PBE gives FeHfCu6Sb4 (No. 107) an enthalpy of formation of 0.05 eV/atom. PBE predicts that AuLuGe (No. 186) has an enthalpy of formation of -0.75 eV/atom. r2SCAN predicts that ZrW2N3 (Cmc21) has an enthalpy of formation of -0.72 eV/atom. PBEsol predicts that cesium magnesium tribromide (CsMgBr3) (No. 166) has an enthalpy of formation of -1.80 eV/atom. vdW-DF-cx gives Si4Ge3C (No. 215) (remark: doubtful: it includes the strain energy of another functional's geometry) an enthalpy of formation of 0.20 eV/atom. r2SCAN gives Ta3ZrSi2Ge2 (No. 69) (remark: doubtful: it includes the strain energy of another functional's geometry) an enthalpy of formation of -0.22 eV/atom. LDA gives an atomically thin sheet of SnTiS2Se2 (No. 8) (1L) (remark: doubtful: it includes the strain energy of another functional's geometry) an enthalpy of formation of -0.75 eV/atom. PBE predicts that ScInO3 (No. 161) (remark: doubtful: it includes the strain energy of another functional's geometry) has an enthalpy of formation of -2.49 eV/atom. PBE predicts that CaMg4O5 (R-3m) (remark: doubtful: it includes the strain energy of another functional's geometry) has an enthalpy of formation of -2.67 eV/atom. PBE predicts that LiGe (I41/amd) (remark: doubtful: it includes the strain energy of another functional's geometry) has an enthalpy of formation of -0.29 eV/atom. PBE+D3(BJ) predicts that Bi4Sb4S6Te5Se (No. 6) has an enthalpy of formation of -0.25 eV/atom. PET-MAD-S 1.6 (machine-learned potential) gives TiZrN2 (No. 123) an enthalpy of formation of -1.91 eV/atom. PBE predicts that Cd2HgMgTe4 (No. 82) (remark: doubtful: it includes the strain energy of another functional's geometry) has an enthalpy of formation of -0.47 eV/atom. WC predicts that HgCd5S6 (No. 6) (remark: doubtful: it includes the strain energy of another functional's geometry) has an enthalpy of formation of -0.56 eV/atom. SevenNet-0 (machine-learned potential) gives Ag10SbPS8 (No. 8) an enthalpy of formation of -0.09 eV/atom. LDA gives Zr2As3P (No. 6) an enthalpy of formation of -0.98 eV/atom. PBEsol predicts that yttrium(III) oxide (Y2O3) (No. 167) (remark: doubtful: it includes the strain energy of another functional's geometry) has an enthalpy of formation of -3.65 eV/atom. As measured, Y2O3 (Ia-3) has a formation enthalpy of -440 kcal/mol (298 K). LDA predicts that GaInS3 (No. 155) has an enthalpy of formation of -0.68 eV/atom. PBEsol gives GaIn2AsSb2 (No. 156) an enthalpy of formation of -0.11 eV/atom. optB88-vdW predicts that ZnMg5O6 (No. 157) has an enthalpy of formation of -2.85 eV/atom. PBE+D3(BJ) predicts that a sheet of Sb2Se3 (Pnma) (1 layer) has an enthalpy of formation of -0.13 eV/atom. r2SCAN predicts that NiRuSi2 (No. 31) has an enthalpy of formation of -0.60 eV/atom. revPBE gives ReCaBa2S6 (No. 87) (remark: doubtful: it includes the strain energy of another functional's geometry) an enthalpy of formation of -1.17 eV/atom. vdW-DF-C09 gives YSiGeTaO8 (No. 82) (remark: doubtful: it includes the strain energy of another functional's geometry) an enthalpy of formation of -2.90 eV/atom.